Simulation summary

## orthorhombic hafnium tantalum niobium carbide (HfTa$_{2}$NbC$_{4}$) in #25, lattice fixed to that of HfTa$_{2}$VC$_{4}$
r2SCAN results
computed band gap: 0.00 eV

## orthorhombic Cu2 O3 Si1 in #36
LDA results
remark: doubtful: it includes the strain energy of another functional's geometry
formation energy: -1.73 eV/atom

## tetragonal Mg-Ta-Rh compound MgTaRh$_{2}$ in #123, lattice fixed to that of MgWRh$_{2}$
HSE06 results
density of states within about 0.2 eV of the Fermi level: 0.648 states/eV per atom
mean Fermi velocity: 5.767 10⁵ m/s

## tetragonal Ge in #96, +1.5% isotropic strain within the (001) plane
HSE06 results
computed smallest direct gap: 0.792 eV
energy relative to the unstrained cell: 4.944 meV/atom
mean in-plane stress, positive in tension: 2.473 GPa

## hexagonal Sc-Ni-Zn compound ScNiZn$_{4}$ in #187
HSE12s results
density of states within about 0.2 eV of the Fermi level: 0.355 states/eV per atom

## Cu2Al2S2TeSe in P1
r2SCAN results
lattice constant a: 5.552 Å
lattice constant b: 5.558 Å
lattice constant c: 6.702 Å
density: 4.427 g/cm³
mean distance to the nearest neighbour: 2.338 Å

## rhombohedral Al2 S5 Se1 Zn3 in #146, -1% isotropic strain within the (0001) plane
r2SCAN results
strain normal to the (0001) plane: 0.496 %

## cubic vanadium germanide (VGe) in #198, lattice fixed to that of RuGe
PBEsol results
density of states within about 0.2 eV of the Fermi level: 0.537 states/eV per atom

## cubic Ti-Cu compound TiCu$_{7}$ in #225
PBEsol results
magnetic moment: 0.08 μB/atom

## trigonal hafnium tin selenide (Hf$_{2}$SnSe$_{6}$) in #164
HSE06+D3(BJ) results
formation energy: -1.17 eV/atom

## MoPt in Pmma
HSE06 results
remark: doubtful: it includes the strain energy of another functional's geometry
formation energy: -0.37 eV/atom

## tetragonal scandium gallium aluminum nitride (ScGa$_{3}$Al$_{2}$N$_{6}$) in #115
PBEsol results
bulk modulus: 183 GPa